DFT results

Formula & Symmetry & Functional & Mean distance from the Y site to its 16 nearest neighbours [Å] \\
\hline
InYZn & C2/m & GGA-PBEsol & 3.393 \\